Formula	Space group	Functional	Remark	Calculated energy band gap [eV]
AgPdMn2As2	P-4m2	GGA-PBEsol	not the ground state	0.0